a-GeO₂, reaction Ge-O + NH3 → Ge-NH2 + H-O of one molecule with one Ge-O bond, in the product state after cleavage of one typical Ge–O bond (length 1.77 Å, Ge–O–Ge angle 113°, Ge center bound to 4 O, departing O to 2 Ge) / r2SCAN+rVV10 (remark: a learned potential made the glass; other bonds change too; the attacked bond doesn't fully break) / distance between the attacked Ge and the leaving O 1.87 angstrom / separation between the Ge under attack and the incoming molecule's N 2.00 angstrom / N(molecule)–H(transferred) distance 2.51 angstrom / internuclear distance r from the migrating H to the leaving-group O 1.07 angstrom